DFT results

[r2SCAN ΔSCF on r2SCAN+rVV10 geometries] bare amorphous InGaZnO4, surface Zn atom (bonded to 3 O, and to I of the adsorbate; 0.9 Å below the adsorbate-free surface's top heavy atom; one of 3 alike) beside reacted SiH2I2 (split into H2ISi (on O) and I (on Zn)), coverage 0.86 per nm² (remark: its lab check passed, but had no case like this; one small patch, and a learned potential made the glass; other products may be lower): E_B(Zn 2p3/2) − E_B(substrate Zn 2p3/2) = 0.81 eV, initial-state component of the Zn 2p3/2 binding energy shift with respect to the substrate line = 0.78 eV, relaxation contribution to the Zn 2p3/2 chemical shift with respect to the substrate peak = 0.03 eV
[HSE06 ΔSCF on r2SCAN+rVV10 geometries] hydroxylated wurtzite ZnO(0001), with 5.6 bridging OH per nm², surface Zn atom (bonded to 4 O, and to O of the adsorbate; 1.1 Å below the adsorbate-free surface's top heavy atom) beside the adsorbed product of the step OH* + CF3COOH → O2CCF3* + H2O, coverage 0.92 per nm² (remark: its lab check passed, but had no case like this; the slab has an unscreened polarization field; the slab's own field lowers the top's lines by roughly 0.2 eV against the substrate's; the product may have lower forms): E_B(Zn 2p3/2) − E_B(substrate Zn 2p3/2) = 0.56 eV